Simulation summary

When Au1 H2 Na1 O2 in Pm is calculated with SevenNet-l3i5 (machine-learned potential) (remark: doubtful: it relaxed to a cell whose proportions differ from the given one's by over 8%), the lowest optical phonon at the zone centre (negative if imaginary) is -110.5 cm⁻¹.